Calculated properties

| formula | space group | system | theory | remark | result |
|---|---|---|---|---|---|
| IrRh<sub>4</sub> | R-3m | (10-11) surface plane, 4.6 Å film | HSE06 hybrid DFT | - | theoretical E<sub>gap</sub> 0.00 eV |
| Ti<sub>15</sub>PtC<sub>10</sub> | R3m | - | r2SCAN meta-GGA | - | unit cell dimension a 6.103 angstrom; length of lattice vector c 29.53 angstrom |
| Sr<sub>2</sub>CaBN<sub>3</sub> | P4/mmm | (110) surface plane, 7.8 Å film | PET-OMat-S (machine-learned potential) | - | E<sub>surf</sub> 0.46 J/m² |
| Ir<sub>3</sub>ZnGa<sub>2</sub> | P4/mmm | (110) surface plane, 6.4 Å film | GGA-PBEsol | - | electron work function 5.14 eV |
| CuPd<sub>6</sub>AuSn<sub>4</sub> | P-3m1 | - | GGA-PBEsol | - | atomic volume 16.5 Å³/atom |
| ScWN<sub>3</sub> | P2<sub>1</sub>/m | (010) surface plane, 6.9 Å film | HSE06 hybrid DFT | - | E<sub>surf</sub> 1.38 J/m² |
| K<sub>3</sub>Na<sub>2</sub>I<sub>5</sub> | Immm | - | r2SCAN meta-GGA | - | atomic volume 40.3 Å³/atom |
| orthorhombic barium vanadium sulfide | - | (010) surface plane, 5.7 Å film | HSE06 hybrid DFT | doubtful | ionization energy 4.55 eV |